Calculated properties

r2SCAN gives ZnNi4Ce [P-6m2] a formation enthalpy of -0.30 eV per atom.
r2SCAN gives Pt3Yb5 [P63/mcm] a formation enthalpy of -1.07 eV per atom.
PBE gives Be4Ni3Co [Im-3m] a formation enthalpy of -0.46 eV per atom.
r2SCAN predicts that Si2B2O7 [C2] has a formation enthalpy of -2.78 eV per atom.
When ZrC (Fm-3m) is measured, the formation enthalpy is -44.1 kcal/mol (298 K). PBEsol predicts that B1 ZrC has a formation enthalpy of -0.92 eV per atom.
r2SCAN predicts that SbO5P [C2/c] has a formation enthalpy of -1.94 eV per atom.
PBEsol predicts that IrRh3La2Si4 [Ibam] has a formation enthalpy of -1.10 eV per atom.
r2SCAN predicts that V2PbBa2O8 [R-3m] has a formation enthalpy of -2.76 eV per atom.
PBE gives Mn2NaF6 [P-1] a formation enthalpy of -2.46 eV per atom.
PBE gives Li2Si [R-3m] a formation enthalpy of -0.22 eV per atom.
r2SCAN gives TaLi3S4 [P21/m] (nonmagnetic calculation) a formation enthalpy of -1.28 eV per atom.
r²SCAN+U gives WGd2Ba3O9 [P-3m1] a formation enthalpy of -3.22 eV per atom.